Relaxed structures from a DFT study of these cases:
- an N vacancy with added F near the interface of Al2SiO5 on GaN(0001)
- an N vacancy near the interface of Al2SiO5 on GaN(0001)

They can include metastable forms and reference structures, such as a clean host or a free molecule. Learned potentials proposed many of the starting structures, and made any amorphous part.

A periodic cell (Al30FGa75H4N74O76Si15), relaxed in r2SCAN:
275
Lattice="11.4785 0 0 -0.4415 11.47 0 0.5053 -0.5656 23.5528" pbc="T T T"
N 10.339 7.822 0.041
N 0.995 10.063 0.035
N 3.567 0.921 0.051
N 0.466 1.661 0.083
N 2.674 4.006 0.12
N 8.069 5.559 0.095
N 7.219 8.615 0.081
N 9.383 10.857 0.079
Ga 8.457 0.711 0.51
Ga 5.369 1.498 0.515
Ga 7.569 3.732 0.556
Ga 4.497 4.524 0.602
Ga 9.881 6.013 0.624
Ga 6.676 6.828 0.641
Ga 5.808 9.818 0.593
Ga 2.788 10.545 0.62
Ga 2.233 2.213 0.708
Ga 10.703 3.032 0.652
Ga 3.567 7.473 0.699
Ga 8.959 9.055 0.711
Ga -0.32 11.353 0.713
Ga 1.476 5.402 0.763
Ga 0.627 8.262 0.755
N 8.471 0.677 2.49
N 5.393 1.443 2.494
N 7.597 3.734 2.525
N 2.295 2.189 2.632
N 10.688 2.98 2.6
N 4.51 4.497 2.577
N 9.828 6.035 2.588
N 6.722 6.801 2.598
N 8.951 9.086 2.637
N 5.836 9.878 2.552
N 2.752 10.61 2.58
N -0.341 11.37 2.637
N 1.426 5.267 2.704
N 3.642 7.559 2.662
N 0.556 8.329 2.681
Ga 6.715 0.184 3.181
Ga 3.642 0.92 3.212
Ga 8.911 2.46 3.178
Ga 5.835 3.224 3.177
Ga 2.761 3.98 3.245
Ga 8.049 5.519 3.192
Ga 4.965 6.271 3.23
Ga 7.157 8.589 3.211
Ga 4.081 9.349 3.231
Ga 9.354 10.885 3.227
Ga 0.525 1.696 3.255
Ga 11.132 4.756 3.255
Ga 1.887 7.05 3.304
Ga 10.261 7.806 3.269
Ga 1.001 10.12 3.275
N 6.724 0.177 5.143
N 8.927 2.456 5.138
N 5.839 3.223 5.137
N 3.634 0.925 5.171
N 0.539 1.689 5.204
N 2.754 3.976 5.196
N 11.138 4.751 5.197
N 8.051 5.518 5.153
N 4.958 6.278 5.178
N 1.872 7.058 5.24
N 10.264 7.822 5.211
N 7.159 8.589 5.167
N 4.075 9.354 5.185
N 0.991 10.122 5.217
N 9.367 10.883 5.176
Ga 11.571 -0.092 5.846
Ga 8.486 0.684 5.8
Ga 5.396 1.449 5.789
Ga 2.312 2.197 5.83
Ga 10.687 2.967 5.804
Ga 7.603 3.73 5.776
Ga 4.521 4.497 5.803
Ga 1.433 5.259 5.819
Ga 9.815 6.029 5.803
Ga 6.72 6.795 5.789
Ga 3.653 7.563 5.824
Ga 8.924 9.097 5.812
Ga 5.837 9.864 5.808
Ga 2.758 10.619 5.848
Ga 0.554 8.34 5.854
N 5.387 1.456 7.736
N 7.607 3.727 7.73
N 9.832 6.033 7.742
N 6.713 6.793 7.736
N 11.566 -0.1 7.81
N 8.501 0.681 7.752
N 2.307 2.194 7.797
N 10.699 2.968 7.753
N 4.511 4.503 7.75
N 1.438 5.266 7.764
N 3.654 7.56 7.766
N 0.569 8.356 7.805
N 8.932 9.091 7.763
N 5.832 9.864 7.761
N 2.752 10.612 7.807
Ga 8.054 5.527 8.325
Ga 6.722 0.191 8.355
Ga 3.647 0.919 8.422
Ga 0.525 1.69 8.408
Ga 8.938 2.466 8.385
Ga 5.831 3.239 8.374
Ga 2.756 3.996 8.402
Ga 11.153 4.752 8.369
Ga 4.953 6.276 8.414
Ga 1.895 7.052 8.397
Ga 10.274 7.82 8.378
Ga 7.16 8.575 8.378
Ga 4.075 9.324 8.442
Ga 9.35 10.862 8.44
Ga 0.993 10.137 8.485
N 8.076 5.542 10.25
N 6.717 0.22 10.278
N 8.951 2.482 10.345
N 5.823 3.256 10.318
N 11.169 4.748 10.319
N 1.904 7.048 10.327
N 10.309 7.807 10.313
N 7.149 8.562 10.314
N 3.647 0.915 10.386
N 0.508 1.686 10.371
N 2.747 3.999 10.369
N 4.947 6.255 10.369
N 4.073 9.297 10.395
N 9.312 10.848 10.419
N 0.985 10.17 10.497
Ga 5.411 1.458 10.947
Ga 2.294 2.2 10.889
Ga 7.604 3.788 10.863
Ga 9.834 6.034 10.862
Ga 6.723 6.774 10.904
Ga 0.587 8.318 10.936
Ga 5.849 9.877 10.904
Ga 8.444 0.706 10.974
Ga 10.701 2.998 10.981
Ga 4.509 4.502 11.038
Ga 1.437 5.295 10.954
Ga 8.912 9.01 11.023
Ga 11.49 -0.072 11.058
Ga 3.646 7.519 11.115
Ga 2.821 10.596 11.119
H 9.02 8.631 12.498
O 6.029 10.329 12.613
O 7.577 3.83 12.711
O 9.793 5.665 12.708
O 6.85 6.417 12.692
O 0.983 8.193 12.737
O 8.359 1.084 12.84
O 5.469 1.806 12.808
O 2.25 2.082 12.752
O 11.095 0.368 12.908
O 11.107 3.151 12.883
O 4.186 4.155 12.902
O 1.189 5.455 12.852
O 3.584 7.082 12.895
O 3.343 10.528 12.881
Al 7.124 2.258 13.417
Al 0.625 1.774 13.507
Al 11.148 4.827 13.477
Al 8.193 5.432 13.514
Al 3.881 2.245 13.596
Al 2.162 6.654 13.775
Al 9.519 0.186 13.894
O 8.159 10.095 14.01
Si 6.474 10.08 14.101
Si 0.577 8.838 14.162
Al 6.377 7.059 14.301
Si 4.309 4.771 14.426
O 1.37 10.216 14.418
Si 2.896 10.831 14.382
O 10.519 8.909 14.46
O 8.153 7.053 14.621
O 3.471 0.933 14.694
O 5.956 8.661 14.653
O 5.579 5.61 14.846
O 8.712 4.498 14.911
Al 8.864 8.647 14.851
O 7.141 2.402 15.087
O 4.131 3.259 15.124
O 2.953 5.481 15.051
O 1.168 7.549 15.051
O 6.507 -0.267 15.154
O 0.788 1.725 15.175
O 11.171 5.245 15.242
O 9.726 0.756 15.475
O 3.586 10.294 15.826
Si 9.754 4.756 16.036
Al 0.084 6.757 16.384
O 8.662 9.256 16.421
Al 1.078 0.882 16.588
Si 6.703 2.44 16.579
Al 5.663 -0.394 16.652
Al 3.708 2.342 16.693
O 5.347 1.502 16.833
O 0.762 10.627 16.832
O 10.083 3.37 16.865
Al 2.741 4.961 16.88
Al 9.499 1.354 17.027
O 1.69 3.506 16.952
O 9.73 6.113 16.973
O 6.593 3.886 17.228
O 2.71 1.003 17.314
O 1.508 6.187 17.262
O 11.194 8.165 17.355
Al 2.684 10.681 17.363
O 7.786 1.607 17.541
O 3.991 6.628 17.543
Al 11.669 3.248 17.735
O 3.978 3.851 17.712
O 6.778 6.775 17.713
Si 8.169 9.704 17.836
O 6.555 10.135 17.754
O 11.302 1.398 17.895
Si 0.415 9.453 17.911
Al 2.5 7.379 18.144
O 2.064 9.093 18.081
O 4.233 10.815 18.202
O 9.377 -0.278 18.252
Al 8.475 6.739 18.253
Si 5.366 6.906 18.456
Al 5.524 4.072 18.584
O 8.476 8.455 18.827
O 11.295 4.067 19.208
O 5.003 8.304 19.209
Al 5.447 10.059 19.217
O 11.299 10.21 19.173
Al 10.77 0.14 19.263
O 8.828 5.316 19.306
Al 7.516 1.728 19.395
O 9.133 2.543 19.479
O 5.368 5.597 19.509
O 6.172 2.82 19.65
Si 9.743 4.088 19.719
O 2.063 6.913 19.703
O 7.05 0.077 19.96
O 10.682 0.886 20.913
Si 2.518 6.348 21.061
O 5.329 10.019 21.098
O 11.466 5.942 21.224
O 1.72 -0.386 21.35
O 10.078 3.761 21.343
O 2.29 4.769 21.266
O 2.917 9.064 21.255
O 7.626 1.948 21.363
O 1.393 2.595 21.353
O 4.574 2.678 21.433
O 4.047 6.669 21.445
O 9.319 7.373 21.352
O 6.313 7.527 21.377
O 0.184 8.65 21.39
O 8.015 9.893 21.356
Al 9.41 2.103 21.548
Si 6.217 2.944 21.525
O 6.693 4.486 21.506
Al 5.68 5.887 21.504
Si 6.72 10.826 21.491
Al 0.402 4.265 21.581
Al 4.573 8.456 21.584
Al 7.881 8.187 21.739
Al 0.826 0.997 21.779
Al 3.011 3.252 21.83
Si 10.841 7.294 21.799
Si 1.498 9.548 21.788
F 1.851 7.018 22.359
H 4.014 0.349 22.584
H 8.55 5.01 22.626
H 9.898 10.217 22.612
N 7.148 -0.347 23.276
N 9.468 1.926 23.448
N 6.3 2.698 23.43
N 11.749 4.231 23.54
N 5.436 5.732 23.541
N 4.567 8.681 23.536

A periodic cell (Al30FGa75H4N74O76Si15, charge +2), relaxed in r2SCAN:
275
Lattice="11.4785 0 0 -0.4415 11.47 0 0.5053 -0.5656 23.5528" pbc="T T T"
N 3.567 0.922 0.018
N 0.462 1.679 0.021
N 7.187 8.598 0.041
N 0.962 10.124 0.042
N 2.671 3.977 0.091
N 8.048 5.556 0.09
N 10.266 7.849 0.086
N 9.34 10.88 0.086
F 1.783 7.096 0.259
Ga 8.424 0.74 0.503
Ga 5.36 1.513 0.504
Ga 5.811 9.856 0.55
Ga 10.652 3.016 0.606
Ga 7.539 3.735 0.552
Ga 4.484 4.511 0.611
Ga 9.834 6.006 0.645
Ga 6.679 6.81 0.629
Ga 2.79 10.57 0.615
Ga 2.235 2.182 0.682
Ga 3.821 7.591 0.662
Ga 8.865 9.102 0.743
Ga -0.383 11.427 0.725
Ga 1.336 5.091 0.774
Ga 0.418 8.473 0.819
N 8.448 0.694 2.474
N 5.374 1.452 2.473
N 7.577 3.744 2.511
N 5.812 9.884 2.509
N 2.275 2.198 2.603
N 10.675 2.995 2.555
N 4.488 4.503 2.567
N 1.403 5.284 2.645
N 9.806 6.046 2.583
N 6.696 6.811 2.579
N 3.613 7.573 2.571
N 8.919 9.104 2.644
N 2.732 10.62 2.555
N -0.366 11.389 2.629
N 0.529 8.35 2.669
Ga 6.694 0.192 3.173
Ga 3.629 0.935 3.208
Ga 8.893 2.473 3.172
Ga 5.82 3.228 3.178
Ga 2.75 3.981 3.245
Ga 8.018 5.525 3.196
Ga 4.942 6.276 3.221
Ga 7.121 8.597 3.217
Ga 4.064 9.367 3.222
Ga 9.325 10.907 3.237
Ga 0.508 1.718 3.254
Ga 11.097 4.762 3.262
Ga 1.871 7.065 3.265
Ga 10.221 7.815 3.287
Ga 0.986 10.153 3.288
N 6.707 0.182 5.124
N 8.916 2.467 5.119
N 5.823 3.233 5.123
N 8.032 5.529 5.141
N 3.619 0.934 5.153
N 0.525 1.703 5.187
N 2.735 3.988 5.175
N 11.125 4.76 5.18
N 4.935 6.292 5.153
N 1.859 7.067 5.188
N 10.248 7.832 5.204
N 7.138 8.598 5.157
N 4.059 9.358 5.157
N 0.978 10.134 5.207
N 9.352 10.894 5.169
Ga 11.555 -0.078 5.846
Ga 8.47 0.696 5.797
Ga 5.384 1.456 5.784
Ga 2.298 2.206 5.827
Ga 10.672 2.974 5.806
Ga 7.59 3.737 5.773
Ga 4.505 4.507 5.797
Ga 1.419 5.273 5.814
Ga 9.796 6.036 5.803
Ga 6.7 6.805 5.788
Ga 3.634 7.574 5.821
Ga 0.543 8.348 5.846
Ga 8.904 9.109 5.813
Ga 5.82 9.872 5.81
Ga 2.749 10.629 5.845
N 8.492 0.689 7.738
N 5.382 1.462 7.722
N 10.69 2.974 7.742
N 7.599 3.733 7.716
N 4.5 4.512 7.734
N 1.428 5.277 7.747
N 9.821 6.037 7.728
N 6.701 6.801 7.725
N 11.559 -0.09 7.794
N 2.3 2.202 7.781
N 3.641 7.571 7.752
N 0.562 8.362 7.783
N 8.92 9.097 7.752
N 5.819 9.868 7.753
N 2.749 10.619 7.792
Ga 6.715 0.196 8.35
Ga 8.042 5.531 8.32
Ga 3.644 0.928 8.415
Ga 0.519 1.698 8.404
Ga 8.929 2.473 8.383
Ga 5.824 3.246 8.365
Ga 2.746 4.004 8.394
Ga 11.143 4.758 8.364
Ga 4.941 6.286 8.406
Ga 1.884 7.061 8.395
Ga 10.265 7.825 8.365
Ga 7.15 8.581 8.38
Ga 9.343 10.869 8.43
Ga 4.065 9.332 8.452
Ga 0.988 10.147 8.47
N 8.068 5.542 10.239
N 6.721 0.217 10.267
N 8.948 2.486 10.338
N 5.823 3.261 10.304
N 11.161 4.75 10.306
N 1.896 7.058 10.319
N 10.304 7.807 10.291
N 7.147 8.567 10.315
N 3.655 0.925 10.371
N 0.511 1.692 10.361
N 2.738 4.006 10.354
N 4.938 6.266 10.354
N 4.067 9.305 10.41
N 9.315 10.85 10.4
N 0.989 10.182 10.463
Ga 5.425 1.462 10.93
Ga 2.299 2.204 10.879
Ga 7.601 3.79 10.866
Ga 1.426 5.303 10.939
Ga 9.826 6.037 10.851
Ga 6.717 6.775 10.894
Ga 0.576 8.335 10.915
Ga 5.85 9.882 10.912
Ga 11.495 -0.071 11.035
Ga 8.45 0.704 10.96
Ga 10.701 3 10.976
Ga 4.506 4.508 11.011
Ga 8.918 9.013 11.011
Ga 3.635 7.517 11.117
Ga 2.812 10.613 11.117
H 9.076 8.646 12.486
O 6.045 10.349 12.619
O 2.288 2.043 12.745
O 7.587 3.815 12.717
O 9.778 5.652 12.689
O 6.835 6.395 12.676
O 0.971 8.286 12.702
O 8.395 1.06 12.828
O 5.52 1.785 12.796
O 1.163 5.471 12.83
O 11.124 0.34 12.89
O 11.129 3.138 12.876
O 4.201 4.144 12.864
O 3.584 7.053 12.896
O 3.308 10.652 12.894
Al 7.172 2.236 13.424
Al 0.647 1.75 13.494
Al 3.93 2.224 13.54
Al 11.132 4.821 13.461
Al 8.187 5.425 13.509
Al 2.191 6.579 13.786
Al 9.554 0.152 13.866
O 8.202 10.054 14.01
Si 6.513 10.06 14.094
Si 0.616 8.842 14.162
Al 6.363 7.06 14.273
Si 4.344 4.74 14.396
Si 2.901 10.867 14.42
O 10.567 8.809 14.549
O 1.398 10.209 14.508
O 8.137 7.044 14.599
O 5.946 8.658 14.63
O 3.555 0.981 14.773
O 5.557 5.633 14.843
O 8.712 4.52 14.926
Al 8.887 8.607 14.861
O 2.908 5.311 15.011
O 1.251 7.541 15.012
O 0.854 1.661 15.145
O 7.282 2.343 15.102
O 4.296 3.216 15.051
O 6.597 -0.309 15.187
O 11.156 5.281 15.217
O 9.763 0.698 15.458
O 3.629 10.317 15.838
Si 9.744 4.832 16.049
Al 0.091 6.806 16.305
Al 3.953 2.175 16.501
O 8.629 9.163 16.453
Si 6.841 2.415 16.59
Al 1.206 1.177 16.709
Al 5.273 10.991 16.652
O 5.526 1.419 16.845
Al 2.52 4.691 16.762
O 9.726 6.225 16.939
O 10.016 3.554 17.015
O 0.823 10.819 16.962
Al 9.516 1.085 17.05
O 1.443 3.312 17.055
O 1.508 6.099 17.136
O 6.585 3.853 17.215
O 2.869 1.072 17.344
O 11.286 8.228 17.294
O 4.109 6.89 17.423
Al 2.706 10.724 17.367
O 3.91 3.782 17.539
O 7.905 1.617 17.613
O 6.777 6.851 17.813
O 6.572 10.06 17.816
Al 11.473 3.28 17.931
Si 0.478 9.516 17.89
Si 8.179 9.62 17.875
O 11.213 1.419 17.979
Al 2.518 7.337 17.964
O 2.103 9.09 18.05
Al 8.486 6.773 18.226
O 4.26 10.79 18.207
O 9.41 -0.368 18.27
Al 5.428 4.049 18.502
Si 5.331 6.952 18.483
O 8.551 8.434 18.909
Al 5.44 10.068 19.246
O 11.341 10.169 19.216
Al 10.8 0.091 19.289
O 8.811 5.385 19.304
Al 7.512 1.747 19.432
O 11.304 4.192 19.422
O 4.975 8.298 19.42
O 5.248 5.574 19.464
O 2.233 6.657 19.476
O 9.142 2.62 19.611
O 6.148 2.829 19.616
Si 9.679 4.182 19.806
O 7.034 0.066 19.997
O 10.736 0.898 20.913
Si 2.318 6.564 21.024
O 5.192 10.047 21.128
O 1.891 -0.413 21.332
O 1.437 2.62 21.288
O 7.903 9.78 21.334
O 7.61 1.973 21.359
O 4.565 2.789 21.405
O 10.052 3.936 21.427
O 2.239 4.891 21.373
Al 5.57 5.812 21.449
O 0.501 6.363 21.416
O 9.34 7.178 21.372
O 6.29 7.422 21.377
Al 4.624 8.339 21.439
O 2.454 8.422 21.357
Al 9.417 2.175 21.528
Si 6.212 2.973 21.49
Al 0.456 4.323 21.471
O 6.707 4.507 21.471
O 3.925 6.636 21.533
O 11.358 8.9 21.542
Si 6.659 10.779 21.503
Al 0.916 0.998 21.713
Al 7.875 8.068 21.691
Al 3.007 3.355 21.786
Si 1.348 9.533 21.834
Si 10.812 7.418 21.894
H 4.016 0.354 22.55
H 8.533 5.008 22.623
H 9.871 10.233 22.621
N 7.135 -0.342 23.261
N 9.437 1.94 23.418
N 6.277 2.708 23.411
N 4.554 8.734 23.433
N 11.679 4.239 23.469
N 5.439 5.699 23.515

A periodic cell (Al30FGa75H4N74O76Si15), relaxed in r2SCAN:
275
Lattice="11.4785 0 0 -0.4415 11.47 0 0.5053 -0.5656 23.5528" pbc="T T T"
N 3.581 0.906 0.016
N 2.663 3.958 0.035
N 7.216 8.568 0.018
N 0.996 10.137 0.017
N 0.437 1.669 0.066
N 8.05 5.545 0.08
N 10.314 7.837 0.056
N 9.366 10.856 0.067
F 1.812 7.04 0.208
Ga 8.442 0.719 0.506
Ga 5.376 1.488 0.496
Ga 5.845 9.843 0.541
Ga 10.636 3.007 0.636
Ga 7.531 3.725 0.562
Ga 4.466 4.511 0.606
Ga 9.853 5.996 0.633
Ga 6.677 6.801 0.627
Ga 2.816 10.555 0.618
Ga 2.237 2.159 0.68
Ga 3.802 7.595 0.687
Ga 8.897 9.075 0.72
Ga -0.359 11.392 0.729
Ga 1.349 5.087 0.765
Ga 0.483 8.461 0.789
N 8.465 0.68 2.478
N 5.388 1.439 2.472
N 7.579 3.735 2.518
N 5.832 9.87 2.51
N 2.282 2.188 2.603
N 10.672 2.987 2.579
N 4.487 4.495 2.562
N 1.408 5.266 2.645
N 9.814 6.036 2.575
N 6.7 6.798 2.578
N 3.622 7.565 2.597
N 8.932 9.087 2.63
N 2.747 10.611 2.565
N -0.355 11.371 2.638
N 0.542 8.342 2.66
Ga 6.708 0.178 3.17
Ga 3.641 0.924 3.207
Ga 8.894 2.459 3.182
Ga 5.821 3.216 3.175
Ga 8.028 5.516 3.195
Ga 4.948 6.266 3.228
Ga 7.136 8.585 3.215
Ga 4.081 9.36 3.229
Ga 9.337 10.888 3.238
Ga 0.513 1.703 3.254
Ga 2.752 3.969 3.251
Ga 11.104 4.755 3.266
Ga 1.875 7.053 3.263
Ga 10.239 7.807 3.277
Ga 1.001 10.137 3.291
N 6.718 0.17 5.132
N 8.921 2.455 5.135
N 5.83 3.222 5.129
N 8.043 5.518 5.148
N 3.628 0.924 5.161
N 0.533 1.689 5.197
N 2.743 3.976 5.188
N 11.132 4.751 5.192
N 4.946 6.278 5.165
N 1.867 7.054 5.196
N 10.259 7.82 5.207
N 7.152 8.585 5.164
N 4.071 9.349 5.173
N 0.989 10.121 5.219
N 9.363 10.878 5.179
Ga 8.479 0.681 5.8
Ga 5.393 1.445 5.784
Ga 2.306 2.193 5.83
Ga 10.68 2.963 5.806
Ga 7.596 3.728 5.774
Ga 4.513 4.495 5.801
Ga 1.427 5.263 5.816
Ga 9.806 6.029 5.806
Ga 6.711 6.794 5.79
Ga 3.642 7.564 5.819
Ga 0.552 8.336 5.848
Ga 8.916 9.094 5.817
Ga 5.832 9.861 5.811
Ga 2.759 10.619 5.85
Ga 11.565 -0.092 5.85
N 5.388 1.454 7.731
N 7.605 3.727 7.727
N 4.506 4.503 7.746
N 9.829 6.032 7.742
N 6.708 6.793 7.737
N 11.566 -0.102 7.812
N 8.5 0.678 7.751
N 2.305 2.192 7.794
N 10.698 2.965 7.752
N 1.434 5.269 7.758
N 3.647 7.562 7.761
N 0.57 8.352 7.797
N 8.93 9.086 7.768
N 5.827 9.859 7.765
N 2.755 10.61 7.808
Ga 8.05 5.524 8.322
Ga 6.721 0.188 8.35
Ga 3.65 0.919 8.418
Ga 0.525 1.687 8.408
Ga 8.936 2.464 8.381
Ga 5.83 3.237 8.366
Ga 2.752 3.994 8.393
Ga 11.15 4.749 8.364
Ga 4.947 6.277 8.405
Ga 1.893 7.053 8.399
Ga 10.276 7.818 8.376
Ga 7.158 8.573 8.38
Ga 9.35 10.858 8.438
Ga 4.072 9.323 8.453
Ga 0.995 10.135 8.481
N 8.076 5.538 10.249
N 6.726 0.212 10.274
N 8.954 2.479 10.344
N 5.829 3.254 10.313
N 11.167 4.741 10.315
N 1.909 7.046 10.333
N 10.32 7.802 10.315
N 7.153 8.559 10.322
N 3.66 0.917 10.384
N 0.514 1.682 10.375
N 2.743 3.995 10.362
N 4.945 6.257 10.361
N 4.074 9.295 10.421
N 9.32 10.838 10.423
N 0.996 10.168 10.495
Ga 5.429 1.456 10.934
Ga 2.302 2.195 10.88
Ga 7.607 3.784 10.862
Ga 1.433 5.29 10.938
Ga 9.835 6.03 10.852
Ga 6.722 6.769 10.893
Ga 0.596 8.321 10.937
Ga 5.857 9.876 10.906
Ga 11.501 -0.079 11.047
Ga 8.454 0.7 10.96
Ga 10.705 2.991 10.977
Ga 4.509 4.501 11.008
Ga 8.922 9 11.021
Ga 3.65 7.508 11.122
Ga 2.823 10.606 11.124
H 9.035 8.596 12.494
O 6.025 10.344 12.619
O 7.591 3.822 12.717
O 9.784 5.658 12.7
O 6.83 6.394 12.682
O 1.029 8.237 12.742
O 8.386 1.068 12.831
O 5.513 1.796 12.806
O 2.284 2.053 12.753
O 1.163 5.467 12.835
O 11.124 0.347 12.906
O 11.121 3.139 12.891
O 4.191 4.156 12.869
O 3.598 7.045 12.91
O 3.311 10.652 12.909
Al 7.166 2.246 13.421
Al 0.646 1.758 13.501
Al 3.923 2.248 13.542
Al 11.135 4.821 13.467
Al 8.187 5.43 13.503
Al 2.158 6.628 13.758
Al 9.55 0.167 13.863
O 8.192 10.073 13.993
Si 6.505 10.072 14.09
Si 0.622 8.848 14.178
Al 6.361 7.065 14.274
Si 4.312 4.773 14.394
Si 2.904 10.884 14.428
O 10.56 8.854 14.492
O 1.402 10.216 14.515
O 8.139 7.05 14.596
O 5.957 8.666 14.638
O 3.55 0.999 14.775
Al 8.886 8.62 14.823
O 8.702 4.535 14.929
O 5.532 5.654 14.852
O 2.879 5.342 15.018
O 1.231 7.547 15.046
O 7.272 2.366 15.097
O 4.266 3.245 15.054
O 6.586 -0.292 15.177
O 0.855 1.685 15.154
O 11.156 5.285 15.228
O 9.756 0.719 15.452
O 3.629 10.34 15.847
Si 9.739 4.835 16.049
Al 0.087 6.8 16.336
O 8.633 9.171 16.417
Al 3.943 2.2 16.502
Si 6.83 2.435 16.585
Al 1.197 1.199 16.721
Al 5.276 11.013 16.653
O 5.514 1.439 16.827
Al 2.518 4.718 16.768
Al 9.505 1.1 17.046
O 10.004 3.549 17.002
O 9.724 6.221 16.952
O 0.809 10.854 16.96
O 1.428 3.34 17.068
O 6.571 3.874 17.206
O 1.493 6.107 17.202
O 2.862 1.098 17.35
O 11.274 8.253 17.267
O 4.057 6.852 17.443
Al 2.711 10.755 17.382
O 3.898 3.797 17.539
O 7.891 1.628 17.596
O 6.751 6.811 17.778
Si 8.172 9.629 17.836
O 6.568 10.073 17.776
Al 11.452 3.283 17.936
Si 0.461 9.541 17.875
O 11.198 1.431 17.984
Al 2.499 7.384 17.985
O 2.092 9.128 18.006
O 9.408 -0.369 18.228
Al 8.454 6.765 18.216
O 4.273 10.818 18.212
Al 5.418 4.062 18.505
Si 5.316 6.951 18.473
O 8.517 8.43 18.864
Al 5.46 10.067 19.239
O 11.296 10.163 19.196
Al 10.766 0.087 19.297
O 8.776 5.389 19.311
Al 7.488 1.763 19.425
O 11.269 4.194 19.42
O 4.995 8.31 19.355
O 5.194 5.586 19.459
O 9.107 2.635 19.587
O 6.103 2.815 19.582
O 2.085 6.937 19.562
Si 9.645 4.182 19.808
O 7.138 0.061 19.965
O 10.628 0.887 20.914
Si 2.303 6.272 20.935
O 2.31 4.657 21.063
O 5.305 10.048 21.094
O 1.747 -0.331 21.299
O 7.575 1.995 21.345
O 1.343 2.555 21.304
O 9.436 7.215 21.328
O 2.843 8.998 21.252
O 7.983 9.748 21.32
O 4.544 2.53 21.401
O 10.016 3.919 21.423
O 6.263 7.429 21.364
O 0.163 8.743 21.432
Al 9.364 2.166 21.544
Si 6.151 2.92 21.52
Al 0.428 4.208 21.48
O 6.555 4.476 21.453
Al 5.51 5.848 21.5
O 0.591 6.196 21.478
O 3.796 6.656 21.526
Al 4.535 8.434 21.463
Si 6.749 10.764 21.479
Al 2.998 3.167 21.744
Al 7.898 8.031 21.674
Al 0.772 0.983 21.779
Si 1.5 9.623 21.789
Si 10.923 7.376 21.872
H 4.042 0.343 22.547
H 8.54 4.994 22.614
H 9.877 10.217 22.6
N 7.178 -0.348 23.233
N 9.426 1.932 23.422
N 6.262 2.702 23.414
N 11.686 4.201 23.456
N 5.42 5.709 23.513
N 4.596 8.726 23.454
